Calculations on ordered Mo0.5W0.5S2 in C2/m with PBE+D3(BJ) yield an a-axis lattice constant of 24.80 Å, a b-axis length of 3.152 Å, a cell parameter along the c axis of 5.459 Å, a density ρ of 6.510 g/cm³, a nearest-neighbor distance averaged over all atoms of 2.401 Å and a lattice angle β of the conventional cell of 102.7 °.